DFT results

[r²SCAN+D3(BJ)+SOC] Cu3Au-type Ir₃V, Sb atom occupying a vanadium lattice site, 1 in 8: substitution energy = 2.4 eV
[BEEF-vdW] CrIr3 (Pm-3m), Ru substituting for Cr, 1 in 8 (remark: doubtful: it includes the strain energy of another functional's geometry): substitution energy = 0.9 eV
[MACE-MPA-0 (machine-learned potential)] Mg₂SeI₂, S atom occupying a Se lattice site in a sheet, 1 in 7: substitution energy = -0.2 eV
[PBEsol] FeSi-type ruthenium monosilicide, Re atom occupying a Ru lattice site, 1 in 16: substitution energy = 0.9 eV
[r²SCAN+rVV10] Na3CrH6 (R-3), Zn substituting for Cr, 1 in 7: substitution energy = 2.9 eV
[PET-OMat-S (machine-learned potential)] copper germanium sulphide (Cu₂GeS₃) (Imm2, No. 44), Si atom occupying a Ge lattice site, 1 in 5: substitution energy = -0.7 eV
[MS-B86bl] As₅Te₇I (P1, No. 1), Si atom occupying an As lattice site (site 1 of 5), 1 in 10 (remark: doubtful: it includes the strain energy of another functional's geometry): substitution energy = 0.6 eV
[PBEsol+D3(BJ)] CdAlSbSe (R3m), Sn substituting for Sb, 1 in 16 (remark: doubtful: it includes the strain energy of another functional's geometry): substitution energy = 1.2 eV
[BEEF-vdW] MgGa2Se2Te2 (C2), Li substituting for Mg, 1 in 5 (remark: doubtful: it includes the strain energy of another functional's geometry): substitution energy = 0.8 eV
[BEEF-vdW] Cu₃AgSr₂Sb₄ (C222, No. 21), Ba atom occupying a Sr lattice site, 1 in 6 (remark: doubtful: it includes the strain energy of another functional's geometry): substitution energy = -0.3 eV
[r2SCAN] ordered Ge₀.₈₁₂₅Si₀.₁₈₇₅ (Cm, No. 8), Mn atom occupying a Si lattice site (site 2 of 3), 1 in 12 (remark: doubtful): substitution energy = 1.2 eV
[r²SCAN+D3(BJ)] γ-TeO2 (P212121), Se substituting for O (next to 1 Te), 1 in 16 (remark: doubtful: it includes the strain energy of another functional's geometry): substitution energy = 2.5 eV
[LDA] CdBa₂PoO₆ (Fm3̄m, No. 225), P atom occupying a Po lattice site, 1 in 4 (remark: doubtful: it includes the strain energy of another functional's geometry): substitution energy = -4.3 eV
[vdW-DF2] ordered ScSe₀.₈S₀.₂ (I4/m, No. 87), Te atom occupying a Se lattice site, 1 in 12 (remark: doubtful: it includes the strain energy of another functional's geometry): substitution energy = 1.3 eV
[PBEsol] Sc8As3PSe4 (R-3m), Cl substituting for Se (site 1 of 2), 1 in 8: substitution energy = 0.5 eV
[r²SCAN+SOC] Al₂Ga₅Sb₇ (I4̄m2, No. 119), Te atom occupying a Sb lattice site (site 4 of 4), 1 in 14 (remark: doubtful: it includes the strain energy of another functional's geometry): substitution energy = 0.6 eV